DFT-r2SCAN gives Zr7Hf2 (space group P-62m) an average volume per atom of 23 Å³/atom. DFT-HSE06 gives Fr2TiS3 (space group Cmcm) a theoretical band gap of 2.3 eV.